{"compound": "Cs2NaNbOF5", "space_group": "I4mm, no. 107", "system": "vanadium-on-Nb substitution, 1 in every 4 substituted", "method": "r²SCAN", "substitution energy [eV]": -2.1}
{"compound": "MgCo6AsP3", "space_group": "P-6m2, no. 187", "system": "Ir-on-Co substitution (Ir_Co) (4-fold site), 1 in every 18 substituted", "method": "PBEsol", "substitution energy [eV]": 0.6}
{"compound": "CsPbCl2Br", "space_group": "Cmmm, no. 65", "system": "Tl-on-Pb substitution (Tl_Pb), 1 in every 6 substituted", "method": "HSE06", "substitution energy [eV]": 1.6}
{"compound": "Pb4Sn3S2Te5", "space_group": "P1, no. 1", "system": "Al-on-Sn substitution (Al_Sn) (next to 3 S and 3 Te), 1 in every 6 substituted", "method": "r²SCAN", "substitution energy [eV]": -0.3}
{"compound": "indium(II) sulfide", "space_group": "Pnnm, no. 58", "system": "Si-on-S substitution (Si_S), 1 in every 16 substituted", "method": "r²SCAN+rVV10", "substitution energy [eV]": 3.4}
{"compound": "MgInGaO4", "space_group": "Imma, no. 74", "system": "Ge-on-In substitution (Ge_In), 1 in every 4 substituted", "method": "HSE06", "remark": "doubtful: it includes the strain energy of another functional's geometry", "substitution energy [eV]": 1.5}
{"compound": "HfNb3C4", "space_group": "Cmmm, no. 65", "system": "Ta-on-Nb substitution (Ta_Nb) (site 1 of 2), 1 in every 12 substituted", "method": "r²SCAN+D3(BJ)", "substitution energy [eV]": -0.2}
{"compound": "VPt3S8", "space_group": "P-3m1, no. 164", "system": "Fe-on-Pt substitution (Fe_Pt) (site 1 of 2), 1 in every 9 substituted", "method": "vdW-DF-cx", "remark": "doubtful: it includes the strain energy of another functional's geometry", "substitution energy [eV]": 0.1}
{"compound": "tilasite (CaMgAsO4F)", "system": "P-on-As substitution (P_As), 1 in every 4 substituted", "method": "PBEsol", "substitution energy [eV]": -3.9}
{"compound": "Sc2AlN3", "space_group": "Pmmn", "system": "In substituting for Sc (site 2 of 2), 1 in 16", "method": "HSE06", "remark": "doubtful: it includes the strain energy of another functional's geometry", "substitution energy [eV]": 5.1}
{"compound": "kesterite Cu2ZnGeTe4", "system": "Cd-on-Zn substitution (Cd_Zn), 1 in every 4 substituted", "method": "PET-OMAD-S (machine-learned potential)", "substitution energy [eV]": 0.2}
{"compound": "iron distannide", "space_group": "Fmmm, no. 69", "system": "Y-on-Sn substitution (Y_Sn) (site 1 of 2), 1 in every 24 substituted", "method": "r²SCAN", "substitution energy [eV]": -1.2}
{"compound": "tetragonal spinel ZnV2O4", "system": "Pb-on-vanadium substitution (Pb_V), 1 in every 8 substituted", "method": "PBEsol", "remark": "doubtful: the cells may be in different spin or electronic states, so their differences needn't come from the stated change", "substitution energy [eV]": 3.9}
{"compound": "LaPtAl", "space_group": "Pnma", "system": "Ir substituting for Pt, 1 in 8", "method": "HSE06", "remark": "doubtful: it includes the strain energy of another functional's geometry", "substitution energy [eV]": 0.6}
{"compound": "SrGa2Se2Te2", "space_group": "Cccm, no. 66", "system": "Cl-on-Se substitution (Cl_Se), 1 in every 8 substituted", "method": "MACE-MPA-0 (machine-learned potential)", "substitution energy [eV]": -0.5}
{"compound": "Ge2Sb4Se3Te5", "space_group": "Cm, no. 8", "system": "I-on-Se substitution (I_Se) (next to 3 Sb), 1 in every 9 substituted", "method": "optPBE-vdW", "remark": "doubtful: it includes the strain energy of another functional's geometry", "substitution energy [eV]": 0.1}
{"compound": "V8Zn", "space_group": "I4/mmm, no. 139", "system": "Cr-on-vanadium substitution (Cr_V) (next to 12 V and 2 Zn), 1 in every 24 substituted", "method": "MACE-MPA-0 (machine-learned potential)", "substitution energy [eV]": 0.0}
{"compound": "iron tetraboride", "space_group": "Pnnm, no. 58", "system": "Cu-on-Fe substitution (Cu_Fe), 1 in every 8 substituted", "method": "PBEsol", "substitution energy [eV]": 3.3}
{"compound": "Ga5Al3AsSb7", "space_group": "Pmm2, no. 25", "system": "Si-on-Al substitution (Si_Al) (site 2 of 3), 1 in every 6 substituted", "method": "r²SCAN", "remark": "doubtful", "substitution energy [eV]": 1.3}
{"compound": "MgCdZn2Te4", "space_group": "Amm2, no. 38", "system": "Hg-on-Zn substitution (Hg_Zn), 1 in every 8 substituted", "method": "r²SCAN+SOC", "remark": "doubtful: it includes the strain energy of another functional's geometry", "substitution energy [eV]": 0.6}
{"compound": "HfZrSn", "space_group": "P31m, no. 157", "system": "Na-on-Hf substitution (Na_Hf), 1 in every 9 substituted", "method": "r²SCAN+D3(BJ)+SOC", "remark": "doubtful: it includes the strain energy of another functional's geometry", "substitution energy [eV]": 1.5}
{"compound": "ordered In0.25Ga0.75N", "space_group": "Pmm2, no. 25", "system": "O-on-N substitution (O_N) (next to 2 Ga and 2 In), 1 in every 16 substituted", "method": "MACE-MPA-0 (machine-learned potential)", "substitution energy [eV]": -2.6}
{"compound": "Ba2Nb5O9", "space_group": "P4/mmm, no. 123", "system": "Na-on-Ba substitution (Na_Ba), 1 in every 4 substituted", "method": "HSE06", "remark": "doubtful: it includes the strain energy of another functional's geometry", "substitution energy [eV]": 1.9}
{"compound": "Zr7C2N5", "space_group": "P-1, no. 2", "system": "O-on-N substitution (O_N) (site 1 of 3), 1 in every 10 substituted", "method": "PBEsol", "substitution energy [eV]": -1.6}
{"compound": "SbSeO", "system": "Pb-on-Sb substitution (Pb_Sb) in a sheet, 1 in every 10 substituted", "method": "LDA", "remark": "doubtful: it includes the strain energy of another functional's geometry", "substitution energy [eV]": -0.1}
{"compound": "Sc5IrZn4", "space_group": "P4/mmm, no. 123", "system": "Mn-on-Sc substitution (Mn_Sc) (site 1 of 3), 1 in every 20 substituted", "method": "MACE-MPA-0 (machine-learned potential)", "substitution energy [eV]": 0.9}
{"compound": "Ca2CuO3", "space_group": "Immm", "system": "P substituting for O (next to 2 Cu), 1 in 15", "method": "LDA", "remark": "doubtful: it includes the strain energy of another functional's geometry", "substitution energy [eV]": 7.1}
{"compound": "Ru5Rh2Al7", "space_group": "P2/m, no. 10", "system": "Zn-on-Al substitution (Zn_Al) (site 3 of 4), 1 in every 14 substituted", "method": "LDA", "remark": "doubtful: it includes the strain energy of another functional's geometry", "substitution energy [eV]": 1.6}
{"compound": "InAl5As3Sb3", "space_group": "P3m1, no. 156", "system": "Si-on-Sb substitution (Si_Sb) (site 3 of 3), 1 in every 9 substituted", "method": "r²SCAN", "remark": "doubtful", "substitution energy [eV]": 0.9}
{"compound": "Pd2CuSn", "space_group": "P4/mmm, no. 123", "system": "As-on-Sn substitution (As_Sn), 1 in every 8 substituted", "method": "HSE06", "substitution energy [eV]": 1.0}
{"compound": "TaMoSe2Te2", "space_group": "P3m1, no. 156", "system": "As-on-Te substitution (As_Te) (site 1 of 4), 1 in every 12 substituted", "method": "r²SCAN+rVV10", "remark": "doubtful: it includes the strain energy of another functional's geometry", "substitution energy [eV]": 0.8}
{"compound": "In2Al2N3P", "space_group": "Pm, no. 6", "system": "As-on-N substitution (As_N) (site 1 of 3), 1 in every 12 substituted", "method": "BEEF-vdW", "remark": "doubtful: it includes the strain energy of another functional's geometry", "substitution energy [eV]": 0.0}